[r²SCAN] orthorhombic BaPdCd2 in Cmcm: modulus of rigidity (G) = 20 GPa, Young's modulus of elasticity = 51 GPa
[r2SCAN+rVV10] W3Te2S4 in C2/c: calculated density = 8.22 g/cm^3, energy relative to competing phases = 27 meV per atom, cohesion energy = 5.35 eV/atom
[HSE] LiNd3CuHf(SO4)4(TeO3)4 in P1: V/N = 13.9 Å³/atom
[r2SCAN+rVV10] cubic Pt9As8 in Fm-3m, (211) slab: work function φ = 4.93 eV
[GGA-PBEsol] C15 ScFe2: calculated energy band gap = 0.00 eV
[r²SCAN] hexagonal Ca2Y3Ge3 in P63/mcm (remark: the magnetic order is undecided): magnetic moment = 0.11 μ_B/atom
[r²SCAN] tetragonal CaFe2Si2 in I4/mmm: magnetic moment = 0.00 μ_B/atom
[r²SCAN] orthorhombic RuOsSi3 in Pbcn: V/N = 13.8 Å³/atom